First-principles data

| Crystal | System | Functional | Remark | E_c(L) − E_CBM in the undoped host [eV] | Change in L-valley energy upon doping, measured from the conduction band edge [eV] | Height of the zone-center valley above the bottom of the conduction band in the pure host [eV] | Shift of the Γ-point conduction band valley relative to E_C after doping [eV] |
|---|---|---|---|---|---|---|---|
| GaP (F-43m) with Be on 1.56% of the Ga sites (3.9×10²⁰ cm⁻³) | periodic array of neutral dopants, at the undoped r2SCAN lattice, no spin-orbit coupling | r²SCAN | not checked against measurements | 0.184 | -0.003 | 0.486 | -0.001 |